Computed values

RbAgF2 [Pmmn] by DFT (r2SCAN) → net magnetic moment μ 0.00 μB/atom
Cs3Sb2I7Br2 [C2] by DFT (r2SCAN) → net magnetic moment μ 0.00 μB/atom
InGa5B2O12 [P21/m] by DFT (r2SCAN) → electron effective mass 0.33 m_e
Al4Te3SBr4 [P1] by r2SCAN+rVV10 → formation energy per atom -0.94 eV/atom